Simulation summary

amorphous multicomponent oxide with In, Ga and Zn cations in a mole ratio of 3:1:1, O atom (bonded to 1 In and 3 Zn; 3.60 Å from the defect) at an O vacancy holding one H (charge -1; as H on metal; the missing O was bonded to 2 In and 2 Zn; nearest metals Ga at 1.6 Å, In at 1.6 Å, Zn at 2.1 Å, Ga at 3.2 Å and Zn at 3.4 Å) / HSE06 on r²SCAN geometries (remark: such values missed their lab check; a learned potential made the glass; it may ionize in a larger cell; metals trap two of the electrons, and in HSE06 such forms are almost never as stable as charge +1; the sign means little, as η is near 1) / ¹⁷O QCC (C_Q): -0.92 MHz
dissociative (e,2e) ionization of gas-phase ReO(OH) to OH⁺ and neutral ReO / CCSD(T)//ωB97X-D3(BJ) (remark: not checked against measurements; some of this molecule's thresholds have a large triples correction; a ground state's spin is unsure; lacks the spin-orbit correction) / thermochemical onset at 0 K: 17.89 eV
reaction cyclo[CH(SiH2)CHCHCHCH]* → cyclo[CH(SiH)CHCHCHCH]* + H* on Si-terminated C49-TiSi2(021) (axes a < c < b) / harmonic transition-state theory on rev-vdW-DF2 (remark: this method missed its lab check on barriers; the saddle has no imaginary mode on a rigid slab; the surface itself rearranges; the barrier may be too low, as DFT didn't follow the whole path) / log10 of the rate constant of the forward reaction in s⁻¹ at 200 °C: 9.6 / log10 of the rate constant of the forward reaction in s⁻¹ at 300 °C: 10.2 / log10 of the rate constant of the forward reaction in s⁻¹ at 400 °C: 10.7 / lg(k_rev/s⁻¹) at 300 °C, site-normalised, unit coverages: 5.6
atomic Cl adsorbed on bare anatase TiO2(001), 0.78/nm² coverage / r²SCAN+rVV10 (remark: not checked against measurements; the real surface's reconstruction is left out; a bond of the surface opens) / adsorption energy E_ads (negative = exothermic): -1.77 eV / adsorption energy using one-half the total energy of free Cl2 as the zero: -0.46 eV